First-principles data

[rVV10] GePS3 [Pc], lattice fixed to that of SnPS3: electron effective mass = 0.71 m₀